transition-state theory on r²SCAN+rVV10 predicts that a single Si adatom on the Ru(0001) surface (remark: this method missed its lab check on barriers) has a rate per path of hopping in the easiest direction (25 °C) of 2.5e+06 s⁻¹, a rate per path of hopping in the easiest direction (100 °C) of 4.7e+07 s⁻¹, a rate per path of hopping in the easiest direction (250 °C) of 1.3e+09 s⁻¹ and a rate per path of hopping in the easiest direction (400 °C) of 8.6e+09 s⁻¹.
transition-state theory on RPBE with r²SCAN+rVV10's prefactor gives a single Pd adatom on one layer of pseudomorphic Pd on Mo(110) (remark: not checked against measurements; the added element's arrangement is assumed) a rate per path of hopping in the easiest direction (25 °C) of 6.6e+07 s⁻¹, a rate per path of hopping in the easiest direction (100 °C) of 5.2e+08 s⁻¹, a rate per path of hopping in the easiest direction (250 °C) of 5.5e+09 s⁻¹ and a rate per path of hopping in the easiest direction (400 °C) of 2e+10 s⁻¹.
transition-state theory on RPBE with r²SCAN+rVV10's prefactor predicts that a single Na adatom on Cu(100) (remark: the same calculation in r2SCAN+rVV10 missed its lab check on barriers) has a rate per path of hopping in the easiest direction (25 °C) of 7.1e+10 s⁻¹.
transition-state theory on PBEsol with r²SCAN+rVV10's prefactor predicts that a single Cl adatom on the Ir(111) surface (remark: the same calculation in r2SCAN+rVV10 missed its lab check on barriers) has a rate per path of hopping in the easiest direction (25 °C) of 8.4e+09 s⁻¹, a rate per path of hopping in the easiest direction (100 °C) of 2.9e+10 s⁻¹ and a rate per path of hopping in the easiest direction (250 °C) of 1.2e+11 s⁻¹.
transition-state theory on r²SCAN+rVV10 predicts that the Cu monomer on Ta(110) with a quarter of the first-layer atoms replaced by Sb (remark: not checked against measurements; probably depends on the cell's size; the added element's arrangement is assumed) has a rate per path of hopping in the easiest direction (25 °C) of 87 s⁻¹, a rate per path of hopping in the easiest direction (100 °C) of 11000 s⁻¹, a rate per path of hopping in the easiest direction (250 °C) of 2.5e+06 s⁻¹ and a rate per path of hopping in the easiest direction (400 °C) of 5.3e+07 s⁻¹.
transition-state theory on r²SCAN+rVV10 gives an adsorbed W monomer on graphene (remark: this method missed its lab check on barriers; functionals disagree on its spin; only a scale, as the barrier is under 3 kT) a rate per path of hopping in the easiest direction (25 °C) of 5.1e+11 s⁻¹, a rate per path of hopping in the easiest direction (100 °C) of 5.4e+11 s⁻¹, a rate per path of hopping in the easiest direction (250 °C) of 5.7e+11 s⁻¹ and a rate per path of hopping in the easiest direction (400 °C) of 5.9e+11 s⁻¹.
transition-state theory on r²SCAN+rVV10 predicts that a single Cu adatom on two layers of pseudomorphic Ag on W(110) (remark: not checked against measurements; a lower site may have been missed; a lower route may have been missed; the added element's arrangement is assumed) has a rate per path of hopping in the easiest direction (25 °C) of 5.3e+06 s⁻¹, a rate per path of hopping in the easiest direction (100 °C) of 7.5e+07 s⁻¹, a rate per path of hopping in the easiest direction (250 °C) of 1.6e+09 s⁻¹ and a rate per path of hopping in the easiest direction (400 °C) of 8.4e+09 s⁻¹.
transition-state theory on RPBE predicts that a single Ru adatom on Co(0001) with Al in a quarter of its top layer (remark: not checked against measurements; the added element's arrangement is assumed) has a rate per path of hopping in the easiest direction (25 °C) of 310 s⁻¹, a rate per path of hopping in the easiest direction (100 °C) of 28000 s⁻¹, a rate per path of hopping in the easiest direction (250 °C) of 4.8e+06 s⁻¹ and a rate per path of hopping in the easiest direction (400 °C) of 8.3e+07 s⁻¹.
transition-state theory on r²SCAN+rVV10 with rev-vdW-DF2's prefactor gives a single Cu adatom on θ-TaN(0001), with a full layer of NH in the places of the next N (remark: this method missed its lab check on barriers; the program warned about an electronic state; the slab's magnetism may be an artefact; an idealized termination) a rate per path of hopping in the easiest direction (25 °C) of 130000 s⁻¹, a rate per path of hopping in the easiest direction (100 °C) of 4.9e+06 s⁻¹, a rate per path of hopping in the easiest direction (250 °C) of 3e+08 s⁻¹ and a rate per path of hopping in the easiest direction (400 °C) of 3e+09 s⁻¹.
transition-state theory on PBEsol with r²SCAN+rVV10's prefactor gives a P adatom on bare InP(110) (remark: the same calculation in r2SCAN+rVV10 missed its lab check on barriers) a rate per path of hopping in the easiest direction (25 °C) of 6500 s⁻¹, a rate per path of hopping in the easiest direction (100 °C) of 440000 s⁻¹, a rate per path of hopping in the easiest direction (250 °C) of 5.4e+07 s⁻¹ and a rate per path of hopping in the easiest direction (400 °C) of 7.8e+08 s⁻¹.
transition-state theory on RPBE with PBEsol's prefactor predicts that a single Rh adatom on a pseudomorphic Cu monolayer on Rh(111) (remark: not checked against measurements; the added element's arrangement is assumed; only a scale, as the barrier is under 3 kT) has a rate per path of hopping in the easiest direction (100 °C) of 1.8e+11 s⁻¹, a rate per path of hopping in the easiest direction (250 °C) of 4e+11 s⁻¹ and a rate per path of hopping in the easiest direction (400 °C) of 6.3e+11 s⁻¹.
transition-state theory on r²SCAN+rVV10 with rev-vdW-DF2's prefactor gives a single Au adatom on clean tetragonal W₂N(001) (β-Mo₂N structure) (remark: this method missed its lab check on barriers; the slab's magnetism may be an artefact; the surface is metastable, as it has a lower form) a rate per path of hopping in the easiest direction (25 °C) of 0.015 s⁻¹, a rate per path of hopping in the easiest direction (100 °C) of 11 s⁻¹, a rate per path of hopping in the easiest direction (250 °C) of 20000 s⁻¹ and a rate per path of hopping in the easiest direction (400 °C) of 1.3e+06 s⁻¹.
transition-state theory on RPBE gives a single P adatom on the Ni(111) surface (remark: the same calculation in r2SCAN+rVV10 missed its lab check on barriers) a rate per path of hopping in the easiest direction (25 °C) of 1.1e+10 s⁻¹, a rate per path of hopping in the easiest direction (100 °C) of 3.6e+10 s⁻¹ and a rate per path of hopping in the easiest direction (250 °C) of 1.4e+11 s⁻¹.
transition-state theory on r²SCAN+rVV10 gives a single Ni atom adsorbed on monolayer MoS₂ (remark: this method missed its lab check on barriers) a rate per path of hopping in the easiest direction (25 °C) of 0.0026 s⁻¹, a rate per path of hopping in the easiest direction (100 °C) of 3.1 s⁻¹, a rate per path of hopping in the easiest direction (250 °C) of 9900 s⁻¹ and a rate per path of hopping in the easiest direction (400 °C) of 880000 s⁻¹.